Pd-Ag-Au-Sn compound Pd₄AgAuSn₂ (space group P4/mmm), 1/1 SL
functional: SCAN
atomic volume: 17 Å³ per atom